Computed values

RPBE ΔSCF on r2SCAN+rVV10 geometries run on bare Co(0001), surface Co atom (bonded to H and 9 Co; level with the adsorbate-free surface's top heavy atom; one of 2 alike) beside reacted SiH3Cl (split into ClH2Si (on Co) and H (on Co)), coverage 1.19 per nm² (remark: its lab check passed, but had no case like this; other products may be lower; about the mean of a spin-split line) finished: Co 2p3/2 core-level shift with respect to the substrate line = -0.14 eV